Hf2TiN3 [I4/mmm] was studied in DFT-PBE, where its energy of formation equals -1.66 eV/atom.